Computed values

CuMn4S8 [F-43m] by DFT-PBEsol (remark: not the ground state; without LO-TO splitting) -> maximum zone-center phonon frequency (no LO-TO splitting) 427 cm^-1
Bi2LaSb2 (100) [Cmcm], 9.0 Å slab by DFT-HSE06 -> average DOS within approximately ±0.2 eV of the Fermi level 0.425 states/eV per atom
ordered Cd0.8Zn0.2Se0.2Te0.8 (11-20) [R3m], 8.9 Å slab by vdW-DF3-opt2 (remark: doubtful: it includes the strain energy of another functional's geometry) -> specific surface energy 0.33 J/m²
Rb2Se4Sn2Sr (010) [C2/m], 8.4 Å slab by DFT-HSE06 -> computed electronic band gap 1.87 eV
SrMnSb2 [P4/nmm] by PET-OMat-S (machine-learned potential) (remark: not the ground state) -> mean atomic volume 27.5 Å³/atom
Sc2V2GeSi [P4mm], Hf substituting for Sc (5-fold site), 25% Hf by DFT-HSE06 -> average DOS within approximately ±0.4 eV of the Fermi level 0.431 states/eV per atom, spin polarisation near the Fermi level -6.21 %, total spin magnetic moment of the cell 2.557 μB, highest spin moment of any atom 0.345 μB
AgIn2Ga9 [P4/mmm], neutral In vacancy, 24-atom cell, from the pure elements by r2SCAN+D3(BJ)-ATM (remark: doubtful) -> formation energy 0.23 eV
ordered Hf0.5Zr0.5S3 [Pm] by TASK -> electron effective mass 0.76 m0
GeMoO8Y2 [I-4], substitutional indium on the germanium site (In(Ge)), 1 out of 4 by DFT-r2SCAN -> substitution energy 3.29 eV
Mg2S5TeZn4 [Cm] by DFT (LDA) -> computed electronic band gap 1.03 eV
InGa2N2As [P3m1], neutral In-on-As antisite, 24-atom cell by DFT-r2SCAN -> average DOS within approximately ±0.4 eV of the Fermi level 0.078 states/eV per atom
RuV2 [P-3m1], neutral vacancy on the vanadium sublattice (v(V)) (next to 8 V), 36-atom simulation cell, V-rich chemical potentials by DFT-PBEsol -> formation energy 2.49 eV
AuTa, (101)-oriented film, approx. thickness: 8 Å, orientation: {221} (parent cubic basis), substitution: Pd for outermost Au by WC -> average DOS within approximately ±0.2 eV of the Fermi level 0.472 states/eV per atom
Rh5ScTi4 [P4/mmm] by DFT-HSE06 -> average DOS within approximately ±0.4 eV of the Fermi level 0.743 states/eV per atom
Au2AsPO8 [P-4] by DFT-r2SCAN (remark: doubtful) -> electron effective mass 6.16 m0
Bi6Ca8Sr (0001) [R-3], 14.5 Å slab by PET-OMAD-S (machine-learned potential) -> specific surface energy 0.39 J/m²
Al5AsSe4 [Immm] by DFT-HSE06 -> E_form -0.47 eV atom⁻¹
AtBaNaO6Sr [F-43m] by DFT-HSE06 -> shear modulus (VRH average) 34.18 GPa, Hill-averaged Young's modulus 89.91 GPa, Poisson's ratio (Voigt–Reuss–Hill average) 0.315, speed of sound (longitudinal, polycrystalline) 4.517 km/s, transverse elastic wave velocity in the polycrystal 2.347 km/s, θD from the mean sound velocity 318.3 K
NbSe5Te3W3 [P3m1], substitutional phosphorus on the selenium site (P(Se)) (site 3 of 5), 1 out of 15 by rVV10 -> average DOS within approximately ±0.4 eV of the Fermi level 0.392 states/eV per atom
Cu2IrMg3 [P-3m1], neutral vacancy on the iridium sublattice (V(Ir)), 48-atom simulation cell by r2SCAN+rVV10+SOC -> average DOS within approximately ±0.4 eV of the Fermi level 0.314 states/eV per atom
lanthanum vanadate (100) [P4/nbm], 11.5 Å slab by DFT-HSE06 -> ionization potential 7.99 eV
Al4O8Ti [C2/m], substitutional lead on the aluminum site (Pb(Al)) (4-fold site), 1 out of 12 by DFT (LDA) -> computed widest band gap in the vicinity of the Fermi level 1.290 eV, computed energy gap between occupied and unoccupied states 0.190 eV
CuScZr4 (110) [P4/mmm], 4.5 Å slab by r2SCAN+SOC (remark: doubtful: it includes the strain energy of another functional's geometry) -> specific surface energy 1.46 J/m²
SnZnSeTe [P63mc], sheet, 1 layer by r2SCAN+rVV10 (remark: doubtful) -> CBM depth below vacuum 4.73 eV